r²SCAN+rVV10 predicts that neutral antisite Mn on the W sublattice (site 1 of 2) in Mn3WO6 in R-3 (40-atom cell) (remark: not the ground state) has a net magnetic moment of the simulation cell (spin only) of 61 μB and a maximum spin magnetic moment on a single atom of 4.225 μB.

r2SCAN gives Br substituting for S (site 3 of 3) in MgLa3AlS7 in P63 (1 in 14) (remark: doubtful) a net magnetic moment of the simulation cell (spin only) of 0.338 μB and a maximum spin magnetic moment on a single atom of 0.038 μB.

r2SCAN predicts that Ag-site Fe in AgInTe2 (silver indium telluride) in I-42d (1 in 8) has a net magnetic moment of the simulation cell (spin only) of 3.074 μB and a maximum spin magnetic moment on a single atom of 2.977 μB.

r²SCAN+rVV10 gives a neutral In-site vacancy in CoIn2O4 (cobalt indate) in Fd-3m (28-atom cell) a net magnetic moment of the simulation cell (spin only) of 15 μB and a maximum spin magnetic moment on a single atom of 2.862 μB.

r2SCAN predicts that Er substituting for Sr in Ruddlesden-Popper Sr2TiO4 in I4/mmm (1 in 10) (remark: doubtful) has a net magnetic moment of the simulation cell (spin only) of 2.625 μB and a maximum spin magnetic moment on a single atom of 2.784 μB.

PBEsol gives Cl-site Se in K2MnCl6 (potassium hexachloromanganate(IV)) in Fm-3m (1 in 24) a net magnetic moment of the simulation cell (spin only) of 11 μB and a maximum spin magnetic moment on a single atom of 2.787 μB.

revTPSS gives Pt substituting for Cr in MgCr2O4 in I41/amd (1 in 8) a net magnetic moment of the simulation cell (spin only) of 2.001 μB and a maximum spin magnetic moment on a single atom of 2.752 μB.

r2SCAN predicts that Ca-site Cu in orthorhombic calcium titanate (1 in 8) has a net magnetic moment of the simulation cell (spin only) of 1 μB and a maximum spin magnetic moment on a single atom of 0.662 μB.

r²SCAN+D4 predicts that a neutral P self-interstitial in In5AlP6 in C2 (36-atom cell) has a net magnetic moment of the simulation cell (spin only) of 1 μB and a maximum spin magnetic moment on a single atom of 0.257 μB.

r2SCAN predicts that Cl-site Te (site 1 of 2) in CuGaCl2I2 in P1 (1 in 12) has a net magnetic moment of the simulation cell (spin only) of 1 μB and a maximum spin magnetic moment on a single atom of 0.312 μB.

GAM gives Tl substituting for Cd in MgCdHg2S4 in I-42m (1 in 8) (remark: doubtful: the moment doesn't fit the electron count, so bands are partly filled on this k-mesh) a net magnetic moment of the simulation cell (spin only) of 0.750 μB and a maximum spin magnetic moment on a single atom of 0.168 μB.

mTASK predicts that a neutral F-site vacancy in LiF2H in P63/mmc (32-atom cell) has a net magnetic moment of the simulation cell (spin only) of 1 μB and a maximum spin magnetic moment on a single atom of 0.384 μB.

r2SCAN gives a neutral Nb vacancy in NbRhNi4 in F-43m (24-atom cell) (remark: doubtful: two programs disagree under PBEsol) a net magnetic moment of the simulation cell (spin only) of 9.161 μB.

r2SCAN gives Si-site Au in tetragonal silicon disulfide in I-42d (1 in 8) a net magnetic moment of the simulation cell (spin only) of 0.999 μB and a maximum spin magnetic moment on a single atom of 0.134 μB.

PBEsol predicts that Sn-site Bi in BaB2SnO6 in R-3 (1 in 4) has a net magnetic moment of the simulation cell (spin only) of 0.999 μB and a maximum spin magnetic moment on a single atom of 0.175 μB.

PBEsol+U gives Ni-site Se in wolframite-type nickel molybdate in P2/c (1 in 4) (remark: not the ground state) a net magnetic moment of the simulation cell (spin only) of 8 μB and a maximum spin magnetic moment on a single atom of 1.819 μB.

PBEsol predicts that Ca-site Y in CaTiF6 (calcium hexafluorotitanate) in C2/m (1 in 4) has a net magnetic moment of the simulation cell (spin only) of 1 μB and a maximum spin magnetic moment on a single atom of 0.258 μB.

r2SCAN gives Sr-site Na in Sr2CrTaO6 in I4/m (1 in 8) (remark: not the ground state) a net magnetic moment of the simulation cell (spin only) of 11 μB and a maximum spin magnetic moment on a single atom of 2.332 μB.

r²SCAN+D3(BJ)-ATM gives a neutral I-site vacancy in ZrCl2I2 in P2/c (30-atom cell) a net magnetic moment of the simulation cell (spin only) of 1 μB and a maximum spin magnetic moment on a single atom of 0.335 μB.

vdW-DF-cx predicts that Ag-site Pb in AgNCO in P21/m (1 in 8) has a net magnetic moment of the simulation cell (spin only) of 1 μB and a maximum spin magnetic moment on a single atom of 0.452 μB.

PBEsol gives As-site C (site 2 of 3) in InAl5As6 in P-4m2 (1 in 12) (remark: doubtful) a net magnetic moment of the simulation cell (spin only) of 0.188 μB and a maximum spin magnetic moment on a single atom of 0.035 μB.

HSE06 predicts that Sb-site Sn (site 1 of 4) in Al7P2AsSb4 in R3m (1 in 16) (remark: doubtful) has a net magnetic moment of the simulation cell (spin only) of 0.000 μB and a maximum spin magnetic moment on a single atom of 0.000 μB.

HSE06 predicts that a neutral Li interstitial defect in Cs3H2F in P-3m1 (24-atom cell) (remark: doubtful) has a net magnetic moment of the simulation cell (spin only) of 0.000 μB and a maximum spin magnetic moment on a single atom of 0.000 μB.

r2SCAN predicts that Ti-site Ag in ilmenite-type magnesium titanate (1 in 8) has a net magnetic moment of the simulation cell (spin only) of 1 μB and a maximum spin magnetic moment on a single atom of 0.367 μB.